DFT results

crystal & case & theory & remark & result \\
\hline
CNH* → CN* + H* on Al/Cu-terminated θ-CuAl$_2$(101) & - & optB88-vdW//rev-vdW-DF2 & the same calculation in rev-vdW-DF2 missed its lab check; a much lower path may exist & energy barrier for the surface reaction from the adsorbed initial state 1.23 eV \\
reaction Ni(EtCp)2* → Ni(EtCp)* + (EtCp)* on Al/Ni-terminated NiAl(110) precovered with 21.9 Ni per nm² & 1.64 nm² cell & rev-vdW-DF2 & this method missed its lab check on clean surfaces' barriers; the program warned about an electronic state; the path may rise further; only an estimate, as no saddle converged & energy barrier for the surface reaction from the adsorbed initial state 1.06 eV; E$_{TS}$ − E(gas-phase reactant) -1.35 eV \\
reaction Al(CH3)3* → Al(CH3)2* + CH3* on Al-terminated RuAl(100) precovered with 3.1 (Cp) per nm² & 1.61 nm² cell & RPBE//rev-vdW-DF2 & the barrier may be far too high, as the path may not begin at the reactant's lowest pose; the reactant is unbound in this method, so this means little & energy barrier for the surface reaction from the adsorbed initial state 2.68 eV \\
CH$_3$CH$_2$I* → C$_2$H$_5$* + I* on Ru(0001) precovered with 5.9 CH$_3$/nm² & 1.02 nm² cell & r2SCAN+rVV10//rev-vdW-DF2 & the same calculation in rev-vdW-DF2 missed its lab check on clean surfaces' barriers & energy barrier for the surface reaction from the adsorbed initial state 0.02 eV; reverse E$_a$ relative to isolated adsorbed products 1.77 eV; coverage-induced shift of the transition-state energy from its clean-surface value, both relative to the gas phase 0.64 eV \\
reaction Hf(NH3)(Cp)* → Hf(Cp)* + NH3* on Hf/N-terminated HfN(100) & - & r2SCAN+rVV10//rev-vdW-DF2 & the same calculation in rev-vdW-DF2 missed its lab check; only an estimate, as no saddle converged & energy barrier for the surface reaction from the adsorbed initial state 0.29 eV \\
SiH$_2$I$_2$* → SiHI$_2$* + H* on I-precovered, Si-terminated CoSi$_2$(111) (6.3 I/nm²) & 1.12 nm² cell & r2SCAN+rVV10//rev-vdW-DF2 & the same calculation in rev-vdW-DF2 missed its lab check on clean surfaces' barriers; the layer has a lower arrangement that the search missed & energy barrier for the surface reaction from the adsorbed initial state 0.98 eV; E$_{TS}$ − E(gas-phase reactant) 0.32 eV \\
the reaction Si3H8* → SiH3SiHSiH3* + H* on Si-terminated tetragonal MoSi2(112) precovered with 3.6 (Cp) per nm² & 1.65 nm² cell & RPBE//rev-vdW-DF2 & the barrier may be too high, as the path starts above the reactants' lowest state; the layer rearranges into a higher form than its reference, and a lower one may exist; the search may have missed a lower arrangement of the layer; the reactant is unbound in this method, so this means little & energy barrier for the surface reaction from the adsorbed initial state 2.27 eV \\
CH$_3$OH* → CH$_3$* + OH* on CO-precovered Mo(110) (12.5 CO/nm²) & 1.12 nm² cell & optB88-vdW//rev-vdW-DF2 & the same calculation in rev-vdW-DF2 missed its lab check on clean surfaces' barriers & energy barrier for the surface reaction from the adsorbed initial state 1.28 eV; reverse E$_a$ relative to isolated adsorbed products 1.67 eV; E$_{TS}$ − E(gas-phase reactant) 0.87 eV; coverage-induced shift of the transition-state energy from its clean-surface value, both relative to the gas phase 0.72 eV \\
dissociation of adsorbed CH$_3$N into CH$_3$* and N* on Al-terminated ZrAl$_3$(110) (D0₂₃ structure) & - & rev-vdW-DF2 & this method missed its lab check & energy barrier for the surface reaction from the adsorbed initial state 1.66 eV \\
reaction HF* → F* + H* on Si-terminated C54-TiSi$_2$(111) precovered with 15.4 F per nm² & 1.36 nm² cell & optB88-vdW//rev-vdW-DF2 & the same calculation in rev-vdW-DF2 missed its lab check on clean surfaces' barriers; the surface itself rearranges; the layer rearranges into a lower form than its reference; the layer has a lower arrangement that the search missed; counts from the reactant's rearranged layer; may include a further rebuilding of the surface & energy barrier for the surface reaction from the adsorbed initial state 0.60 eV \\
surface step SiH$_3$OC(CF$_3$)(CHC(CF$_3$)(O))* → SiH$_2$OC(CF$_3$)(CHC(CF$_3$)(O))* + H* on the Rh(100) surface & - & rev-vdW-DF2 & this method missed its lab check; it probably has a faster way to split; the saddle is mainly another motion than the bond's breaking & energy barrier for the surface reaction from the adsorbed initial state 0.13 eV; E$_{TS}$ − E(gas-phase reactant) -2.57 eV \\
the reaction Mo(NH3)P(PF3)3* → Mo(NH3)(PF3)3* + P* on Mo/N-terminated β-Mo2N(001) & - & optB88-vdW//rev-vdW-DF2 & the same calculation in rev-vdW-DF2 missed its lab check; the barrier may be too low, as DFT didn't follow the whole path & energy barrier for the surface reaction from the adsorbed initial state 0.25 eV \\
SiH$_2$I$_2$* dissociating to SiHI$_2$* + H* on Ni/Si-terminated NiSi(111) at 1.9 acac/nm² & 1.54 nm² cell, acac: acetylacetonate & r2SCAN+rVV10//rev-vdW-DF2 & the same calculation in rev-vdW-DF2 missed its lab check on clean surfaces' barriers; a lower path may have been missed; the saddle is mainly another motion than the bond's breaking & energy barrier for the surface reaction from the adsorbed initial state 0.11 eV; reverse E$_a$ relative to isolated adsorbed products 1.36 eV; E$_{TS}$ − E(gas-phase reactant) -0.56 eV \\
reaction Al(N(CH3)2)I* → AlI* + N(CH3)2* on Al/Cu-terminated η2-CuAl(001) (axes b < c < a) & - & RPBE//rev-vdW-DF2 & a lower path, on which other bonds change too, may exist & energy barrier for the surface reaction from the adsorbed initial state 1.06 eV \\
SiH$_3$N(CH$_3$)$_2$* → SiH$_2$N(CH$_3$)$_2$* + H* on F-precovered, Si-terminated TaSi$_2$(10$\bar{1}$2) (15.7 F/nm²) & 1.53 nm² cell & optB88-vdW//rev-vdW-DF2 & the same calculation in rev-vdW-DF2 missed its lab check on clean surfaces' barriers; the surface itself rearranges; the layer rearranges into a lower form than its reference; it may split as it lands; the layer has a lower arrangement that the search missed; the barrier may be too high, as the path starts above the reactants' lowest state; counts from the reactant's rearranged layer; the top may be too high, as its layer is in a higher form than the reactant's; the search may have missed a lower arrangement of the layer; may include a further rebuilding of the surface & energy barrier for the surface reaction from the adsorbed initial state 0.99 eV \\
Si$_3$H$_8$* → SiH$_3$SiH$_2$SiH$_2$* + H* on Co/Si-terminated CoSi(100) with 4.3 preadsorbed PF$_3$ per nm² & 1.17 nm² cell & RPBE//rev-vdW-DF2 & - & energy barrier for the surface reaction from the adsorbed initial state 0.23 eV; E$_{TS}$ − E(gas-phase reactant) 0.30 eV \\
reaction Ni(CH2CHCH2)(Cp)* → Ni(CH2CHCH)(Cp)* + H* on Ni-terminated δ-Ni2Si(100) (axes b < a < c) precovered with 2.9 N(CH3)2 per nm² & 1.05 nm² cell & RPBE//rev-vdW-DF2 & the layer rearranges into a higher form than its reference, and a lower one may exist; an adsorbate's ring lies on the surface, and has nearly left its metal; the surface itself rearranges; the reactant is unbound in this method, so this means little & energy barrier for the surface reaction from the adsorbed initial state 0.74 eV \\
reaction SiH3N(CH3)2* → N(CH3)2* + SiH3* on Si-terminated PtSi(011) (axes b < a < c) precovered with 15.8 Si per nm² & 1.58 nm² cell & RPBE//rev-vdW-DF2 & the surface itself rearranges; the search may have missed a lower arrangement of the layer; DFT didn't follow the whole path & energy barrier for the surface reaction from the adsorbed initial state 0.31 eV; E$_{TS}$ − E(gas-phase reactant) 0.40 eV; coverage-induced shift of the transition-state energy from its clean-surface value, both relative to the gas phase 0.18 eV \\
the reaction AlH3Cl* → AlH3* + Cl* on Al-terminated Ni2Al3(10-11) & - & RPBE//rev-vdW-DF2 & - & energy barrier for the surface reaction from the adsorbed initial state 0.44 eV \\
NbF$_5$* → NbF$_4$* + F* on Si-terminated NbSi$_2$(10$\bar{1}$2) with 13.7 Si/nm² preadsorbed & 1.53 nm² cell & rev-vdW-DF2 & this method missed its lab check on clean surfaces' barriers; a ligand has nearly left the adsorbed molecule; the layer has a lower arrangement that the search missed & energy barrier for the surface reaction from the adsorbed initial state 0.03 eV \\
dissociation of adsorbed SiBrCl$_2$ into adsorbed SiBrCl and adsorbed Cl on the Si-terminated (021) surface of ZrSi$_2$ (c < a < b setting) & - & rev-vdW-DF2 & this method missed its lab check; the barrier may be too low, as DFT didn't follow the whole path & energy barrier for the surface reaction from the adsorbed initial state 0.22 eV \\
the reaction Ta(CH2)(CH3)* → Ta(CH3)* + CH2* on N-terminated ε-TaN(10-11) & - & RPBE//rev-vdW-DF2 & - & energy barrier for the surface reaction from the adsorbed initial state 0.44 eV \\
surface reaction SiF(CH$_3$)$_3$_ads → SiF(CH$_3$)$_2$_ads + CH$_3$_ads over Pt(111) & - & r2SCAN+rVV10//rev-vdW-DF2 & the same calculation in rev-vdW-DF2 missed its lab check & energy barrier for the surface reaction from the adsorbed initial state 0.90 eV; E$_{TS}$ − E(gas-phase reactant) 0.29 eV \\
the reaction CH3CH(CH2)OH* → CH3C(CH2)OH* + H* on W(110) & - & RPBE//rev-vdW-DF2 & - & energy barrier for the surface reaction from the adsorbed initial state 0.43 eV \\